First-principles data

Compound & Functional & log10 of the forward rate coefficient in s⁻¹ per surface site at 200 °C, for unit coverages of the reactants & log10 of the forward rate coefficient in s⁻¹ per surface site at 300 °C, for unit coverages of the reactants & log10 of the forward rate coefficient in s⁻¹ per surface site at 400 °C, for unit coverages of the reactants & log10 of the reverse rate constant in s⁻¹ at 300 °C, per site at unit coverages \\
\hline
surface reaction H$_{2}$* + F* → HF* + H* on the Si-terminated tetragonal MoSi$_{2}$(112) surface & harmonic transition-state theory on RPBE//rev-vdW-DF2 & -9.2 & -6.0 & -3.8 & 4.6 \\